Simulation summary

We ran optB88-vdW//r2SCAN+rVV10 on the reaction [C5H7O2]* + MoO2Cl2 → Cl* + [C5H7O2]MoO2Cl at a full inhibitor layer of acetylacetone (enol) (bound by Hacac + NH2* → C5H7O2* + NH3; 3.4 per nm²) on amorphous Si3N4, surface groups: 4.3 NH2/nm² + 4.3 NH/nm² (1.16 nm² cell) (remark: not checked against measurements; its edge-sharing tetrahedra may be unusually reactive; one patch of a glass that a learned potential made; the slab has a lower form) and found that its adsorbed-product state energy with respect to the isolated reactants is -0.02 eV and its reaction energy including product desorption, relative to the separated reactants is 0.17 eV. When the reaction Ru(tmm)(CO)3 → Ru(tmm)(CO)2* + CO (Ru(tmm)(CO)3 = tricarbonyl(trimethylenemethane)ruthenium) at a full inhibitor layer of acetylacetone (enol) (bound by Hacac + OH* → C5H7O2* + H2O; 3.3 per nm²), less one molecule per cell, on amorphous HfO2 with 6.7 OH per nm² (1.19 nm² cell) is calculated with r2SCAN+rVV10 (remark: not checked against measurements; one patch of a glass that a learned potential made), the adsorbed-product state energy with respect to the isolated reactants is 1.31 eV and the reaction energy including product desorption, relative to the separated reactants is 1.18 eV. When the reaction Rh(CF3C(O)CC(CF3)O)* → Rh* + CF3C(O)CC(CF3)O* on Rh(211) is calculated with rev-vdW-DF2 (remark: this method puts whole depositions too far uphill), the ΔE_rxn (species adsorbed separately) is 0.29 eV. When the reaction CH3N(CH)CH2CH2N(CH3)CH3* → CH3N(C)CH2CH2N(CH3)CH3* + H* on Al/Ni-terminated NiAl(110) is calculated with RPBE//rev-vdW-DF2 (remark: not checked against measurements), the ΔE_rxn (species adsorbed separately) is -0.25 eV. We ran rev-vdW-DF2 on the reaction SiI2N(C(CH3)(NCH3))(CH3)* → Me-amd* + SiI2* on Ni-terminated δ-Ni2Si(100) (axes b < a < c) (Me-amd: N,N'-dimethylacetamidinate) (remark: not checked against measurements; a bond is so stretched that an adsorbate may be little more than its pieces) and found that its ΔE_rxn (species adsorbed separately) is -0.50 eV. When the reaction [C5H7O2]* + MoO2Cl2 → Cl* + [C5H7O2]MoO2Cl* at a full inhibitor layer of acetylacetone (enol) (bound by Hacac + OH* → C5H7O2* + H2O; 3.6 per nm²), less one molecule per cell, on amorphous Al2O3 with 7.2 OH per nm² (1.11 nm² cell) is calculated with HSE06-D3(BJ)//r2SCAN+rVV10 (remark: not checked against measurements; a surface atom is drawn up, over an unknown barrier; one patch of a glass that a learned potential made; the slab has a lower form), the adsorbed-product state energy with respect to the isolated reactants is -0.29 eV. When the reaction AlCl* → Al* + Cl* on Al-terminated θ-CuAl2(001) is calculated with rev-vdW-DF2 (remark: this method puts whole depositions too far uphill), the ΔE_rxn (species adsorbed separately) is -0.26 eV. We ran rev-vdW-DF2//r2SCAN+rVV10 on the reaction Si-H* + HfCl4 → Si-HfCl3* + HCl on 4H-SiC(0001) with 1 ML of H (one atop each surface Si) (0.98 nm² cell) (remark: not checked against measurements; on the hexagonally stacked one of this polytype's two terraces) and found that its adsorbed-product state energy with respect to the isolated reactants is 1.92 eV, its reaction energy including product desorption, relative to the separated reactants is 2.11 eV and its by-product desorption energy is 0.19 eV. We ran rev-vdW-DF2 on AlCl3I(ads) → AlCl2I(ads) + Cl(ads) on Al-terminated γ-TiAl(110) (remark: this method puts whole depositions too far uphill) and found that its ΔE_rxn (species adsorbed separately) is -0.52 eV. We ran rev-vdW-DF2 on Mo(NH)(PF3)* dissociation to Mo(NH)* + PF3* on β-Mo2N(001) (Mo/N termination) (remark: this method puts whole depositions too far uphill; the program warned about an electronic state) and found that its ΔE_rxn (species adsorbed separately) is 0.49 eV. We ran optB88-vdW//rev-vdW-DF2 on the reaction MoCp2Cl2* → MoCpCl2* + (Cp)* on Mo(110) (remark: this method puts whole depositions too far uphill) and found that its ΔE_rxn (species adsorbed separately) is -2.91 eV. When the reaction [C2H3O2]* + HfCpCl3 → Cl* + [C2H3O2]Hf(C5H5)Cl2* (HfCpCl3 = trichloro(cyclopentadienyl)hafnium) at a full inhibitor layer of acetic acid (bound by AcOH → C2H3O2* + ½ H2; 7.4 per nm²), less one molecule per cell, on bare W(110) surface (1.48 nm² cell) is calculated with r2SCAN+rVV10 (remark: not checked against measurements; a product has no bond to the surface, and might desorb), the adsorbed-product state energy with respect to the isolated reactants is 0.27 eV.